First-principles data

At the HSE03 level, a (1 0 0)-oriented monoclinic CoCuAl surface (space group No. 11) (film thickness 7.7 Å) shows a theoretical VBM–CBM gap of 0.00 eV. At the r²SCAN+D3(BJ) level, rhombohedral Zn$_{3}$AlGa$_{4}$ (space group No. 166) (remark: doubtful: it includes the strain energy of another functional's geometry) shows a Zn$_{3}$Ga$_{5}$–Zn$_{3}$Al$_{5}$ mixing energy (R$\bar{3}$m endmembers as reference) of 10.10 meV atom⁻¹.